magnesium platinum antimonide Mg<sub>2</sub>Pt<sub>5</sub>Sb [Pbam], neutral missing Mg atom (VMg), 32-atom cell, μ<sub>i</sub> = μ<sub>i</sub>(pure element) / HSE06 (remark: doubtful: it includes the strain energy of another functional's geometry) / defect formation enthalpy ΔH<sub>f</sub>: 2.3 eV
Y8GaP3Se4 [R-3m], neutral P vacancy, 32-atom cell, from the pure elements / r²SCAN+SOC (remark: doubtful: it includes the strain energy of another functional's geometry) / defect formation enthalpy ΔH<sub>f</sub>: 4.5 eV
Cs<sub>2</sub>SbSnH [P-1], neutral interstitial Sb (Sb<sub>i</sub>), 30-atom cell, μ<sub>i</sub> = μ<sub>i</sub>(pure element) / r²SCAN+D3(BJ)-ATM (remark: doubtful: it includes the strain energy of another functional's geometry) / defect formation enthalpy ΔH<sub>f</sub>: 0.7 eV
intermetallic Cr<sub>3</sub>Co [Pm-3n], neutral missing Cr atom (VCr), in the chromium-rich limit, using a cell of 32 atoms / PBEsol / defect formation enthalpy ΔH<sub>f</sub>: 2.6 eV
magnesium zinc oxide MgZnO<sub>2</sub> [P6<sub>3</sub>mc], neutral missing O atom (VO) (next to 1 Mg and 3 Zn), 32-atom cell, μ<sub>i</sub> = μ<sub>i</sub>(pure element) / SevenNet-l3i5 (machine-learned potential) / defect formation enthalpy ΔH<sub>f</sub>: 4.6 eV
intermetallic Sr<sub>2</sub>Pd<sub>4</sub>Zn<sub>5</sub> [Fmmm], neutral missing Zn atom (VZn) (site 2 of 3), 33-atom cell, μ<sub>i</sub> = μ<sub>i</sub>(pure element) / PBEsol (remark: doubtful) / defect formation enthalpy ΔH<sub>f</sub>: 1.4 eV
intermetallic Y<sub>6</sub>CoSn<sub>2</sub> [P31m], neutral missing Sn atom (VSn), 27-atom cell, μ<sub>i</sub> = μ<sub>i</sub>(pure element) / r²SCAN+rVV10+SOC / defect formation enthalpy ΔH<sub>f</sub>: 3.3 eV
gold indium antimonide Au<sub>4</sub>In<sub>3</sub>Sb [I4/mmm], neutral missing Au atom (VAu) (next to 4 In and 2 Sb), 32-atom cell, μ<sub>i</sub> = μ<sub>i</sub>(pure element) / PET-MAD-S 1.6 (machine-learned potential) / defect formation enthalpy ΔH<sub>f</sub>: 0.3 eV
Ti<sub>2</sub>Ir<sub>2</sub>CoCuAl<sub>2</sub> [P-4m2], neutral Co on the Ir site (CoIr) (site 1 of 2), 32-atom cell, μ<sub>i</sub> = μ<sub>i</sub>(pure element) / PBEsol / defect formation enthalpy ΔH<sub>f</sub>: 0.8 eV
magnesium iridium zinc silicide Mg<sub>3</sub>Ir<sub>2</sub>ZnSi<sub>2</sub> [P3m1], neutral Mg on the Ir site (MgIr) (site 2 of 2), 32-atom cell, μ<sub>i</sub> = μ<sub>i</sub>(pure element) / r²SCAN / defect formation enthalpy ΔH<sub>f</sub>: 3.8 eV
La2ScZrAs4 [P2/m], neutral Sc vacancy, 32-atom cell, from the pure elements / HSE06 (remark: doubtful: it includes the strain energy of another functional's geometry) / defect formation enthalpy ΔH<sub>f</sub>: 5.0 eV
In<sub>2</sub>Al<sub>5</sub>P<sub>4</sub>Sb<sub>3</sub> [Cm], neutral P on the Sb site (PSb) (next to 3 Al and 1 In), 70-atom cell, μ<sub>i</sub> = μ<sub>i</sub>(pure element) / PET-OMat-S (machine-learned potential) / defect formation enthalpy ΔH<sub>f</sub>: -0.8 eV
barium bismuth selenide Ba<sub>4</sub>BiSe<sub>2</sub> [I4<sub>1</sub>/amd], neutral interstitial Bi (Bi<sub>i</sub>), 28-atom cell, μ<sub>i</sub> = μ<sub>i</sub>(pure element) / AM05 (remark: doubtful: it includes the strain energy of another functional's geometry) / defect formation enthalpy ΔH<sub>f</sub>: -2.2 eV
La2Ni4InGa3 [P-4m2], neutral Ga-on-Ni antisite (site 2 of 3), 30-atom cell, from the pure elements / PBEsol / defect formation enthalpy ΔH<sub>f</sub>: 0.0 eV
In3Ga3P4Sb2 [P1], neutral Sb-on-Ga antisite (next to 1 In, 1 P and 2 Sb), 36-atom cell, from the pure elements / r²SCAN / defect formation enthalpy ΔH<sub>f</sub>: 1.4 eV
Sc5Ga2Si [Fmmm], neutral Ga-on-Si antisite, 32-atom cell, from the pure elements / r²SCAN+D3(BJ)-ATM / defect formation enthalpy ΔH<sub>f</sub>: 0.3 eV
Ca<sub>2</sub>AuO<sub>2</sub>Br [R-3m], neutral missing Au atom (VAu), 24-atom cell, μ<sub>i</sub> = μ<sub>i</sub>(pure element) / HSE06 (remark: doubtful: it includes the strain energy of another functional's geometry) / defect formation enthalpy ΔH<sub>f</sub>: 2.5 eV
Sc2AsSb [P63/mmc], neutral As-on-Sb antisite, 32-atom cell, from the pure elements / HSE06 (remark: doubtful: it includes the strain energy of another functional's geometry) / defect formation enthalpy ΔH<sub>f</sub>: -0.6 eV
Mg2Hf2Zr [I4/mmm], neutral Zr vacancy, 25-atom cell, from the pure elements / PET-MAD-S 1.6 (machine-learned potential) / defect formation enthalpy ΔH<sub>f</sub>: 2.4 eV
intermetallic Nb<sub>2</sub>RhAu<sub>2</sub> [Immm], neutral missing Rh atom (VRh), 35-atom cell, μ<sub>i</sub> = μ<sub>i</sub>(pure element) / HSE06 (remark: doubtful: it includes the strain energy of another functional's geometry) / defect formation enthalpy ΔH<sub>f</sub>: 4.0 eV
intermetallic Mg<sub>3</sub>Zr [P6<sub>3</sub>/mmc], neutral missing Zr atom (VZr), in the zirconium-rich limit, using a cell of 24 atoms / r²SCAN / defect formation enthalpy ΔH<sub>f</sub>: 1.1 eV
Ba3Pd4Au4 [I-42m], neutral N interstitial, 33-atom cell, from the pure elements / SevenNet-l3i5 (machine-learned potential) / defect formation enthalpy ΔH<sub>f</sub>: 1.0 eV
lanthanum platinum silicide La<sub>3</sub>PtSi<sub>3</sub> [P-1], neutral missing Si atom (VSi) (next to 2 Si), 28-atom cell, μ<sub>i</sub> = μ<sub>i</sub>(pure element) / PET-MAD-S 1.6 (machine-learned potential) / defect formation enthalpy ΔH<sub>f</sub>: 1.9 eV
Ga<sub>3</sub>AlN<sub>2</sub>Sb<sub>2</sub> [P1], neutral missing Sb atom (VSb) (next to 2 Al, 2 Ga and 4 Sb), 32-atom cell, μ<sub>i</sub> = μ<sub>i</sub>(pure element) / r²SCAN / defect formation enthalpy ΔH<sub>f</sub>: 0.8 eV